First-principles data

## monoclinic Ir3 O8 Rh1 (space group P2/m, #10)
r²SCAN results
calculated band gap: 0.00 eV

## beta-SbO2 (space group C2/c), -1.5% uniaxial strain along [100]
HSE06@PBE results
calculated band gap: 3.36 eV
expt.: unstrained SbO2 (phase not stated): optical gap 2.95 eV (UV spectroscopy)

## cubic In2 O1 (space group Pn-3m, #224)
MACE-MPA-0 (machine-learned potential) results
average volume per atom: 22.2 A^3/atom

## CsLiClBr (space group R3m)
PET-OMat-S+D3(BJ) (machine-learned potential) results
formation energy: -1.92 eV atom⁻¹